Simulation summary

1. BaZnAsF [P4/nmm]: HSE06 high-frequency dielectric constant 6.69, refraction index 2.59, optical birefringence 0.644, sub-bandgap reflectance 0.196, high-frequency polarizability α_∞ 13.4 Å³ per formula unit
2. YAg(CO3)2 [C2/c]: r2SCAN centre of the most intense infrared absorption band 1360 cm⁻¹, band strength A of the most intense IR absorption 2820 km/mol, total infrared intensity 8215 km/mol, highest polar LO phonon frequency 1631 cm⁻¹
3. MgCd2Se3 [Imm2]: r2SCAN+rVV10 (remark: without LO-TO splitting) top zone-centre optical mode 285 cm⁻¹
4. lithium triniobate (LiNb3O8) [Cmcm]: r2SCAN high-frequency dielectric constant 3.88, ionic permittivity 12.0, refraction index 1.97, optical birefringence 0.239, sub-bandgap reflectance 0.107, high-frequency polarizability α_∞ 20.3 Å³ per formula unit
5. metanatrolite (Na2Al2Si3O10) [C2]: HSE06 high-frequency dielectric constant 2.35, refraction index 1.53, optical birefringence 0.010, sub-bandgap reflectance 0.044, high-frequency polarizability α_∞ 15.7 Å³ per formula unit
6. Ca6Se5S [C2/m], 600 K: r2SCAN+rVV10 50% quantile of the κ_L-weighted phonon frequency distribution for a 100 nm grain size 83 cm⁻¹, 90% quantile of the κ_L-weighted phonon frequency distribution for a 100 nm grain size 136 cm⁻¹
7. SrCu4As2 [R-3m]: r2SCAN + spin-orbit coupling (remark: The undoped crystal's own electrons and holes change the coefficient by 10 μV/K or more up to 10²¹ per cm³ at 300 K, up to 10²¹ at 600 K and up to 10²¹ at 900 K, and the second set's often at heavier doping and lower temperature too. Those values, of which some even have their sign reversed, hang on the overlap, and on giving electrons and holes the same relaxation time. r2SCAN can close a real gap. HSE06 gives these bands no gap) intrinsic Seebeck coefficient along the a axis at room temperature -8 μV/K, intrinsic Seebeck coefficient along the a axis at 600 K -7 μV/K, intrinsic Seebeck coefficient along the a axis at 900 K -1 μV/K, intrinsic c-axis thermopower at room temperature -28 μV/K, intrinsic c-axis thermopower at 600 K -51 μV/K, intrinsic c-axis thermopower at 900 K -68 μV/K
8. half-Heusler ZrPdSn, holes: r2SCAN + spin-orbit coupling (remark: The undoped crystal's own electrons and holes change the coefficient by 10 μV/K or more up to 10¹⁹ per cm³ at 600 K and up to 10²⁰ at 900 K, and the second set's often at heavier doping and lower temperature too. Those values, of which some even have their sign reversed, hang on the gap, and on giving electrons and holes the same relaxation time. HSE06 gives these bands a gap of 0.63 eV) 300 K Seebeck coefficient when doped to 1e+18 carriers per cubic centimeter 570 μV/K, 300 K Seebeck coefficient when doped to 1e+19 carriers per cubic centimeter 373 μV/K, 300 K Seebeck coefficient when doped to 1e+20 carriers per cubic centimeter 188 μV/K, 300 K Seebeck coefficient when doped to 1e+21 carriers per cubic centimeter 62 μV/K
9. Cu2Ga2TeS3 [C2]: HSE06 + spin-orbit coupling σ/τ (undoped, 900 K) 0.00010 ×10¹⁸ per Ω m s
10. 6H-perovskite Ba3CaSb2O9: r2SCAN Sb–O nearest-neighbor distance 1.93 Å, Ca–O nearest-neighbor distance 2.27 Å, Ba–O nearest-neighbor distance 2.70 Å
11. palladium(IV) oxide (PdO2) [P6_3mc]: r2SCAN+rVV10 spontaneous polarisation 0.0 μC/cm2, upper-bound estimate of the polarization reversal barrier E_b 8.1 meV per atom, upper bound on the polar well depth 8.1 meV per atom, E_nonpolar − E_polar 8.1 meV per atom
12. Cr2Se3S [P3m1], 300 K: r2SCAN+rVV10 50% quantile of the κ_L-weighted phonon frequency distribution for a 100 nm grain size 82 cm⁻¹, 90% quantile of the κ_L-weighted phonon frequency distribution for a 100 nm grain size 131 cm⁻¹
13. MnZr(BO3)2 [R-3]: r2SCAN+U and HSE06 high-frequency dielectric constant 3.48, ionic permittivity 9.69, refraction index 1.87, optical birefringence 0.103, sub-bandgap reflectance 0.091, high-frequency polarizability α_∞ 11.3 Å³ per formula unit
14. alpha-Gd2NCl3, 300 K: r2SCAN median velocity of phonons carrying heat along the best-conducting direction 2.3 km/s, median relaxation time of heat-carrying phonons along the highest-κ direction 2.0 ps
15. ScZrAl4 [F-43m]: r2SCAN T_c (μ* = 0.10) 0.00 K, T_c (μ* = 0.16) 0.00 K
16. W2MoTe6 [P3m1]: r2SCAN+rVV10 distance to the convex hull 32 meV per atom, cohesive energy per atom 4.35 eV per atom, density ρ 8.54 g cm⁻³, spin-orbit-corrected formation energy per atom -0.123 eV per atom